DFT results

1. AlB3N4 in Imm2, at 4.5 GPa: GLLB-SC theoretical direct band gap 5.524 eV
2. BaNi4Sn2 in I4/mcm: PBE unit-cell parameter a 8.051 angstrom, c 7.786 angstrom
3. HfSiC2 in P63mc: PBE mean atomic volume 13.3 A^3/atom
4. NbMo2ReS8 in P-6m2: PBEsol D(E) averaged from about 0.4 eV below to about 0.4 eV above E_F 0.395 states/eV per atom, near-E_F spin polarization 6.65 %, maximum spin magnetic moment on a single atom 0.282 Bohr magnetons
5. Al8As7Sb in Pm, -1% biaxial strain in the (001) plane: PBEsol theoretical bandgap energy 1.14 eV
6. Al3PAsSb in P3m1: r²SCAN polycrystalline shear wave velocity 3.425 km s⁻¹, Debye temperature from elastic wave velocities 392.1 K
7. ZrNbN2 in P4/mmm, +2% [001] uniaxial strain: PBEsol mean atomic volume 11.3 A^3/atom
8. TaNbN2 in Pm: PBE ΔH_f -1.17 eV/atom